DFT results

initially bare Al(111), after adsorbing 4.8 I per nm², 0.83 nm² cell
functional: r2SCAN+rVV10
remark: from a provisional projection
mean ICOHP of the intact Al–Al back bonds before modification, for surface Al bonded to 1 I of the added atoms: -1.97 eV
mean ICOHP of the intact Al–Al back bonds after modification, for surface Al bonded to 1 added I: -1.83 eV